First-principles data

When Rh4AgCu (Amm2) (on the lattice of Co4AgCu) is calculated with r2SCAN, the elastic Debye temperature is 422.7 K.
When IrPd (I41/amd) is calculated with r2SCAN, the elastic Debye temperature is 365.8 K.
When CdZn5S4Te2 (R3) is calculated with PBEsol, the elastic Debye temperature is 271.3 K.
When Ge3Si2C (Cm) is calculated with PET-OMAD-S (machine-learned potential), the elastic Debye temperature is 459.1 K.